1. tetragonal V3Mg4CuO12 in #122, temperature: 300: Boltzmann equation in the hybrid HSE06 mean width of the phonons, as a share of their frequency, in HSE06 at 300 K 19.0 %